Simulation summary

Formula	System	Method	Remark	Trap energy E$_{T}$ − E$_{V}$ for the 0/-1 transition, with respect to the a-Si$_{3}$N$_{4}$ valence band [eV]
Si dangling bond (backed by three N) near the interface of SiO2 on Si3N4 (model 2)	5.4 angstroms inside the Si$_{3}$N$_{4}$ (amorphous) from interface 1	HISS	one site in one model; a metastable level in HSE06; the defect moves or rebonds away from this site; the same calculation in HSE06 missed its lab check	1.83